Computed values

| Crystal | Symmetry | Method | Result |
|---|---|---|---|
| Sr2W2N5 | C2/m | r2SCAN | shortest W–N bond length 1.78 Å; shortest Sr–N bond length 2.50 Å |
| Rb2HgU3S8 | Cm | HSE06 | computed bandgap 0.17 eV |
| Zr3Au2Zn7 | R-3m | r2SCAN | computed bandgap 0.00 eV |
| Ag7InF12 | R-3 | HSE06 | size of the largest magnetic moment inside any silver atomic sphere 0.21 μB; size of the largest magnetic moment inside any fluorine atomic sphere 0.11 μB |
| C14H14ClNO6 | P-1 | r2SCAN+rVV10 | effective hole mass parallel to a 6.4 m₀; effective mass of holes at 15° to the ac-plane normal 36 m₀ |
| W3Mo | P4/mmm | r2SCAN | per-atom electron population of the occupied W(5d) states 4.9; occupied W 5d band center relative to the Fermi level -3.17 eV; per-atom electron population of the occupied Mo(4d) states 5.2; occupied Mo 4d band center relative to the Fermi level -3.12 eV |
| C5H11KO8S | P21 | r2SCAN+rVV10 | distance to the convex hull 177 meV per atom; cohesive energy of the solid 4.32 eV per atom; crystallographic density Dx 2.02 g cm⁻³ |
| LaIrGa6 | P4/mmm | r2SCAN | per-atom electron population of the occupied La(5d) states 2.1; occupied La 5d band center relative to the Fermi level -2.67 eV; per-atom electron population of the occupied La(4f) states 0.2; occupied La 4f band center relative to the Fermi level -1.35 eV; per-atom electron population of the occupied Ir(5d) states 8.1; occupied Ir 5d band center relative to the Fermi level -2.88 eV |
| C16H16BrNO2 | P-1 | r2SCAN+rVV10 | mh* (3° from c) 8.8 m₀; hole effective mass mh* at 12° to the [1−10] axis 19 m₀; hole effective mass mh* at 17° to the [110] axis 25 m₀ |
| Ba2InO4 | I4/mmm | r2SCAN | ε2 at 0.5 eV excluding the intraband (Drude) term 8.4; ε2 at 0.75 eV excluding the intraband (Drude) term 8.1; ε2 at 1 eV excluding the intraband (Drude) term 5.9; ε2 at 1.25 eV excluding the intraband (Drude) term 6.4; ε2 at 1.5 eV excluding the intraband (Drude) term 3.9; ε2 at 2 eV excluding the intraband (Drude) term 1.4 |
| Hf4PdZn3 | P4/mmm | r2SCAN | average Hf Bader charge 1.20 e; average Pd Bader charge -1.58 e; average Zn Bader charge -1.07 e |
| cubic Laves phase GdMg2 | - | r2SCAN | slope of ln(magnetic moment) vs. ln(volume) 0.06; bulk modulus −V(∂P/∂V) 42.2 GPa |